DFT results

Crystal	Space group	System	Theory	Remark	Result
4H-SiC	P63mc	Ru on Si's site, in its lowest form at each charge	DD-r2SCAN	not checked against measurements	relaxation volume (charge 0) 5.2 Å³; slope of the formation energy with tensile biaxial strain in the (001) plane (charge 0) -136 meV/%; slope of the formation energy with tensile strain under uniaxial stress along [100] (charge 0) -54 meV/%
monoclinic hafnium oxide	-	Cr interstitial (Cr_{i}), in the lowest-energy configuration along its migration path	HSE06 hybrid DFT	a rival form or path lies close; not checked against measurements	relaxation volume (charge +3, Fermi level at the valence band top) 7.7 Å³; relaxation volume (charge +3, Fermi level at the conduction band bottom) 7.9 Å³